First-principles data

diffusion Monte Carlo on cohesion (with LDA's fixed nodes) gives (ClF₆)(BF₄) (space group P4/n) a cohesive energy E_coh from diffusion quantum Monte Carlo of 2.57 eV/atom. diffusion Monte Carlo on cohesion (with LDA's fixed nodes) gives Cs4CI3 (space group R-3m) a cohesive energy E_coh from diffusion quantum Monte Carlo of 3.15 eV/atom. diffusion Monte Carlo on cohesion (with LDA's fixed nodes) predicts that CsCN (space group R3m) has a cohesive energy E_coh from diffusion quantum Monte Carlo of 4.83 eV/atom. diffusion Monte Carlo on cohesion (with LDA's fixed nodes) predicts that Al₂Sb₃F₁₅ (space group P31m) has a cohesive energy E_coh from diffusion quantum Monte Carlo of 4.40 eV/atom. diffusion Monte Carlo on cohesion (with LDA's fixed nodes) predicts that TaO2F (space group P3121) has a cohesive energy E_coh from diffusion quantum Monte Carlo of 6.79 eV/atom. diffusion Monte Carlo on cohesion (with LDA's fixed nodes) predicts that carbon dioxide (CO₂) (space group Pbcn) has a cohesive energy E_coh from diffusion quantum Monte Carlo of 5.72 eV/atom. diffusion Monte Carlo on cohesion (with LDA's fixed nodes) predicts that BaSiF6 (space group R-3m) has a cohesive energy E_coh from diffusion quantum Monte Carlo of 5.35 eV/atom. diffusion Monte Carlo on cohesion (with LDA's fixed nodes) gives Ca₂SBr₂ (space group Pnma) a cohesive energy E_coh from diffusion quantum Monte Carlo of 4.18 eV/atom. diffusion Monte Carlo on cohesion (with LDA's fixed nodes) gives Mg₁₉SiN₁₀S₂ (space group P6₃/mmc) a cohesive energy E_coh from diffusion quantum Monte Carlo of 3.57 eV/atom. diffusion Monte Carlo on cohesion (with LDA's fixed nodes) gives bromine monofluoride (BrF) (space group P2₁2₁2₁) a cohesive energy E_coh from diffusion quantum Monte Carlo of 1.53 eV/atom. diffusion Monte Carlo on cohesion (with LDA's fixed nodes) gives magnesite (MgCO3) (space group R-3c) a cohesive energy E_coh from diffusion quantum Monte Carlo of 5.72 eV/atom. Experimentally, it has a cohesive energy of 2707.7 kJ/mol (298.15 K, atomisation enthalpy at 298 K). diffusion Monte Carlo on cohesion (with LDA's fixed nodes) predicts that Be₁₃C₅N₂ (space group P3̄m1) has a cohesive energy E_coh from diffusion quantum Monte Carlo of 5.05 eV/atom. diffusion Monte Carlo on cohesion (with LDA's fixed nodes) gives CsAl₂I₇ (space group Pnma) a cohesive energy E_coh from diffusion quantum Monte Carlo of 2.78 eV/atom. diffusion Monte Carlo on cohesion (with LDA's fixed nodes) gives NaLiBeS₂ (space group P3m1) a cohesive energy E_coh from diffusion quantum Monte Carlo of 3.66 eV/atom. diffusion Monte Carlo on cohesion (with LDA's fixed nodes) predicts that xenotime-type scandium arsenate has a cohesive energy E_coh from diffusion quantum Monte Carlo of 5.58 eV/atom. diffusion Monte Carlo on cohesion (with LDA's fixed nodes) predicts that MgB₃C₂N (space group C2/c) has a cohesive energy E_coh from diffusion quantum Monte Carlo of 6.16 eV/atom. diffusion Monte Carlo on cohesion (with LDA's fixed nodes) predicts that AlSi₅B₂₃ (space group P1) has a cohesive energy E_coh from diffusion quantum Monte Carlo of 5.71 eV/atom. diffusion Monte Carlo on cohesion (with LDA's fixed nodes) gives rock-salt barium oxide (space group Fm3̄m) a cohesive energy E_coh from diffusion quantum Monte Carlo of 5.12 eV/atom. Experiment gives it a cohesive energy of 5.0837 eV per atom (0 K). diffusion Monte Carlo on cohesion (with LDA's fixed nodes) gives orthorhombic silicon disulfide a cohesive energy E_coh from diffusion quantum Monte Carlo of 4.27 eV/atom. When it is measured, the cohesive energy is 4.21 eV per atom (heats of formation). diffusion Monte Carlo on cohesion (with LDA's fixed nodes) predicts that NaCl-type barium sulfide has a cohesive energy E_coh from diffusion quantum Monte Carlo of 4.89 eV/atom. Experimentally, BaS (Fm-3m) has a cohesive energy of 214.6 kcal/mol (rock salt). diffusion Monte Carlo on cohesion (with LDA's fixed nodes) predicts that α-arsenic telluride (space group C2/m) has a cohesive energy E_coh from diffusion quantum Monte Carlo of 2.59 eV/atom. Experiment gives it a cohesive energy of 2.64 eV per atom (heats of formation). diffusion Monte Carlo on cohesion (with LDA's fixed nodes) gives BaBe5P4 (space group P-1) a cohesive energy E_coh from diffusion quantum Monte Carlo of 3.73 eV/atom. diffusion Monte Carlo on cohesion (with LDA's fixed nodes) gives Sc₂ZrO₄F₂ (space group Pbca) a cohesive energy E_coh from diffusion quantum Monte Carlo of 6.88 eV/atom. diffusion Monte Carlo on cohesion (with LDA's fixed nodes) predicts that P₂S₇ (space group P1̄) has a cohesive energy E_coh from diffusion quantum Monte Carlo of 3.09 eV/atom.